Formula; Space group; Theory; Result; measured
Ni₂TiRe₂TeO₁₄; P3; r2SCAN+U+rVV10; density 5.74 g/cm³; -
Ba₂ScGaSnO₃; P4/nmm; r2SCAN; "density 5.80 g/cm³; cohesive energy of the solid 5.27 eV atom⁻¹; total density of states (TDOS) at E_F 0.058 per eV per atom"; -
NaAgSi₂O₃Se₂; P2; r2SCAN; "density 3.49 g/cm³; energy above the convex hull of competing phases 73 meV per atom; cohesive energy of the solid 4.79 eV atom⁻¹"; -
B₈SbAs₇; F4̄3m; r2SCAN; "density 5.34 g/cm³; energy above the convex hull of competing phases 105 meV per atom; cohesive energy of the solid 4.53 eV atom⁻¹"; -
copper aluminum telluride CuAlTe₂; P4̄2m; r2SCAN+rVV10; "density 5.43 g/cm³; energy above the convex hull of competing phases 65 meV per atom; cohesive energy of the solid 3.55 eV atom⁻¹"; CuAlTe2 (chalcopyrite, I-42d): density = 5.5 g/cm³
Rb₂CdSiTe₄; I4̄2m; r2SCAN; "density 4.75 g/cm³; energy above the convex hull of competing phases -7 meV per atom; cohesive energy of the solid 2.80 eV atom⁻¹"; -
CuAlGe2P4; I-4; r2SCAN; "density 3.84 g/cm³; energy above the convex hull of competing phases -5 meV per atom; cohesive energy of the solid 3.90 eV atom⁻¹"; -
ZnP₂O₆; Cc; r2SCAN; "density 3.11 g/cm³; energy above the convex hull of competing phases 15 meV per atom; cohesive energy of the solid 5.01 eV atom⁻¹"; ZnP2O6 (amorphous): density = 2.88 g/cm³ (melt-quenched glass)
yttrium niobium oxide YNb₂O₆; Pmc2₁; r2SCAN; "density 5.26 g/cm³; energy above the convex hull of competing phases 69 meV per atom; cohesive energy of the solid 6.95 eV atom⁻¹; total density of states (TDOS) at E_F 0.20 per eV per atom"; -
intermetallic Y₆PtCu₂₃Zn₆; P3m1; PBEsol; "density 8.30 g/cm³; energy above the convex hull of competing phases 14 meV per atom; total density of states (TDOS) at E_F 0.52 per eV per atom"; -
L12 ScGa3; Pm-3m; BEEF-vdW; "density 5.95 g/cm³; total density of states (TDOS) at E_F 0.49 per eV per atom"; -
silver niobium selenide AgNb₂Se₄; R3̄m; r2SCAN+rVV10; "density 6.92 g/cm³; energy above the convex hull of competing phases 58 meV per atom; cohesive energy of the solid 4.74 eV atom⁻¹; total density of states (TDOS) at E_F 0.46 per eV per atom"; -